Calculated properties

Mg6CoSn2 in P-62m
functional: DFT (PBEsol)
electronic DOS in a window of about ±0.4 eV centered on the Fermi energy: 0.499 states/eV per atom

Mo2CoNi in P4/mmm
functional: r2SCAN meta-GGA
electronic DOS in a window of about ±0.4 eV centered on the Fermi energy: 0.729 states/eV per atom
electron spin polarization in an energy window around EF: 16.32 %
maximum local spin moment: 1.238 Bohr magnetons

PtSTe in Cm
functional: DFT-LDA
electronic DOS in a window of about ±0.4 eV centered on the Fermi energy: 0.284 states/eV per atom

Lu2PdPtSi2 in Pc
functional: vdW-DF-cx
electronic DOS in a window of about ±0.4 eV centered on the Fermi energy: 0.570 states/eV per atom

In2Te in P-3m1, I(Te), 1-in-9 replacement
functional: HSE06 hybrid DFT
remark: doubtful
electronic DOS in a window of about ±0.4 eV centered on the Fermi energy: 0.213 states/eV per atom

La2Ir3NiP4 in P-4m2, Va(La)^{0}, 40-atom simulation cell
functional: vdW-DF-C09
electronic DOS in a window of about ±0.4 eV centered on the Fermi energy: 0.528 states/eV per atom

ScRhPt2 in P4/mmm
functional: HSE06 hybrid DFT
electronic DOS in a window of about ±0.4 eV centered on the Fermi energy: 0.588 states/eV per atom

Au9Ga2Bi in P6/mmm
functional: r2SCAN meta-GGA
electronic DOS in a window of about ±0.4 eV centered on the Fermi energy: 0.284 states/eV per atom

Sc5Te2 in Cmcm, Te(i)^{0}, 28-atom simulation cell
functional: r2SCAN meta-GGA
electronic DOS in a window of about ±0.4 eV centered on the Fermi energy: 0.862 states/eV per atom

Ba4Au5Ge3 in Cm
functional: optB88-vdW
electronic DOS in a window of about ±0.4 eV centered on the Fermi energy: 0.389 states/eV per atom

MgRh2Ni in I-4m2, N(i)^{0}, 32-atom simulation cell
functional: HSE03
remark: doubtful: the average over energy may be far from the value at the Fermi level itself, and can even change the other way
electronic DOS in a window of about ±0.4 eV centered on the Fermi energy: 0.742 states/eV per atom

Ta4Al5 in I4/mmm, Sn substituting for Al (next to 8 Al and 4 Ta), 1 in 15
functional: HSE06 hybrid DFT
electronic DOS in a window of about ±0.4 eV centered on the Fermi energy: 0.337 states/eV per atom

Au2Ag2In in R3m, Va(Au)^{0} (next to 9 Au and 3 In), 35-atom simulation cell
functional: r2SCAN+D3(BJ)-ATM
electronic DOS in a window of about ±0.4 eV centered on the Fermi energy: 0.311 states/eV per atom

PdAl3 in Pnma, Ge(Al) (9-fold site), 1-in-24 replacement
functional: DFT (PBEsol)
electronic DOS in a window of about ±0.4 eV centered on the Fermi energy: 0.271 states/eV per atom

kappa-Zr9Mo4O3, Hf(Zr) (14-fold site), 1-in-18 replacement
functional: BEEF-vdW
electronic DOS in a window of about ±0.4 eV centered on the Fermi energy: 0.711 states/eV per atom

RhGaSb in F-43m, Ga(Sb)^{0}, 24-atom simulation cell
functional: r2SCAN meta-GGA
electronic DOS in a window of about ±0.4 eV centered on the Fermi energy: 0.434 states/eV per atom

La2RhNiB2N2 in P-4m2
functional: r2SCAN+rVV10
electronic DOS in a window of about ±0.4 eV centered on the Fermi energy: 0.276 states/eV per atom

Au5CuBi in P4/mmm
functional: DFT (PBEsol)
electronic DOS in a window of about ±0.4 eV centered on the Fermi energy: 0.356 states/eV per atom

Y4SiSe3 in I4/mmm, Va(Se)^{0} (site 2 of 2), 32-atom simulation cell
functional: AM05
electronic DOS in a window of about ±0.4 eV centered on the Fermi energy: 0.381 states/eV per atom

MnFe4Co in P3m1
functional: r2SCAN meta-GGA
electronic DOS in a window of about ±0.4 eV centered on the Fermi energy: 1.303 states/eV per atom

PrNi4Cd in F-43m, Hg(Cd), 1-in-4 replacement
functional: r2SCAN meta-GGA
remark: doubtful: the cells may be in different spin or electronic states, so their differences needn't come from the stated change
electronic DOS in a window of about ±0.4 eV centered on the Fermi energy: 1.045 states/eV per atom
electron spin polarization in an energy window around EF: 61.51 %
net spin magnetic moment per cell: 4.702 Bohr magnetons

ZrNb2Al in P4/mmm, Sn(Al), 1-in-8 replacement
functional: r2SCAN+SOC
electronic DOS in a window of about ±0.4 eV centered on the Fermi energy: 0.873 states/eV per atom

HfPdNiAl in P-6m2
functional: v2-sregTM
electronic DOS in a window of about ±0.4 eV centered on the Fermi energy: 0.553 states/eV per atom

Hf2NbS3Te3 in P3m1, Bi(Te) (site 2 of 3), 1-in-12 replacement
functional: DFT-LDA
electronic DOS in a window of about ±0.4 eV centered on the Fermi energy: 0.462 states/eV per atom